Calculated properties

Formula; Case; Theory; Remark; per-molecule reaction energy ΔE_r (from the uncoated surface and gaseous reactant, ΔE_r < 0 favorable) [eV]
bare Pt(111); ordered monolayer of the thiol C11H24OS (R-SH → RS* + ½ H2, R = 11-hydroxyundecyl), 3.75 molecules per nm², 1 per cell; optB88-vdW on rev-vdW-DF2 geometries; not checked against measurements; -2.84
bare Ag(111) surface; ordered monolayer of the carboxylic acid C11H5F17O2 (R-COOH → RCOO* + ½ H2, R = 1H,1H,2H,2H-perfluorodecyl), 3.47 molecules per nm², 1 per cell; optB88-vdW on rev-vdW-DF2 geometries; not checked against measurements; -1.55
hydroxylated rutile SnO2(110), with 4.7 terminal OH and 4.7 bridging OH per nm²; ordered monolayer of the silanetriol C18H40O3Si (O-H* + R-Si(OH)3 → O-Si(OH)2R* + H2O, R = octadecyl), 3.11 molecules per nm², 2 per cell; BEEF-vdW on rev-vdW-DF2 geometries; "not checked against measurements; sensitive to the slab's thickness; the silanes aren't cross-linked"; -1.21
H-terminated Si(110) (one H per surface Si atom); ordered monolayer of the alkyne C14H26 (Si-H* + R-C≡CH → Si-CH=CHR*, R = dodecyl), 4.79 molecules per nm², 2 per cell; optB88-vdW on rev-vdW-DF2 geometries; not checked against measurements; -3.34
bare TiO₂(110) in the rutile structure; ordered monolayer of the amine C18H39N (R-NH2 → RNH2*, R = octadecyl), 3.49 molecules per nm², 2 per cell; r2SCAN+rVV10 on rev-vdW-DF2 geometries; "not checked against measurements; sensitive to the slab's thickness"; -2.81
bare rutile GeO2(110); ordered monolayer of the carboxylic acid C13H26O2 (R-COOH → RCOO* + H*, R = dodecyl, H* on a surface anion), 4.2 molecules per nm², 3 per cell; r2SCAN+rVV10 on rev-vdW-DF2 geometries; "not checked against measurements; sensitive to the slab's thickness; protons moved, so the layer isn't quite the equation's product"; -2.97